When michenerite (PdBiTe) is calculated with r²SCAN, the cell volume per atom is 25.3 Å³ per atom.